SG4 predicts that WTiMo2S8 [Imm2] (remark: doubtful: it includes the strain energy of another functional's geometry) has a ΔH$_f$ of -0.95 eV per atom.